Simulation summary

According to DFT (LDA), a sheet of SnSSe (space group Cm) (2 layers) has a hole mass (harmonic mean over directions) of 0.419 m_e.